Simulation summary

We ran DFT-HSE06 on Sn2UNaS6 (space group R3) and found that its theoretical energy gap is 0.92 eV. We ran DFT-HSE06 on PtRbF6 (space group P-1) and found that its theoretical energy gap is 1.53 eV. We ran r2SCAN+rVV10 on CsTlCuCl4 (space group P21/m) and found that its theoretical energy gap is 0.75 eV. When C9H9ClN4O (space group P-1) is calculated with DFT-HSE06, the theoretical energy gap is 4.45 eV.